dissociation of adsorbed MoO₂Br₂ into adsorbed MoO₂Br and Br on the H-covered, Si-terminated Mo₃Si(110) surface (14.8 H nm⁻²), supercell area of 1.35 nm² by harmonic transition-state theory on optB88-vdW//rev-vdW-DF2 (remark: the same calculation in rev-vdW-DF2 missed its lab check on clean surfaces' barriers; the layer rearranges into a higher form than its reference, and a lower one may exist; the barrier may be too high, as the path starts above the reactants' lowest state; may be too fast, as any rise to the separated fragments isn't counted) -> log10 of the forward rate coefficient in s⁻¹ at 200 °C -2.3, log10 of the forward rate coefficient in s⁻¹ at 300 °C 0.3, log10 of the forward rate coefficient in s⁻¹ at 400 °C 2.2
the reaction H2O2* → 2 OH* on Rh(111) precovered with 6.0 Cl per nm², 1.01 nm² cell by harmonic transition-state theory on r²SCAN+rVV10//rev-vdW-DF2 (remark: the same calculation in rev-vdW-DF2 missed its lab check on clean surfaces' barriers; an adsorbed state may be short-lived; the saddle has no imaginary mode on a rigid slab; the saddle is mainly another motion than the bond's breaking; the slab's lower magnetic state isn't used) -> log10 of the forward rate coefficient in s⁻¹ at 200 °C 10.4, log10 of the forward rate coefficient in s⁻¹ at 300 °C 10.5, log10 of the forward rate coefficient in s⁻¹ at 400 °C 10.6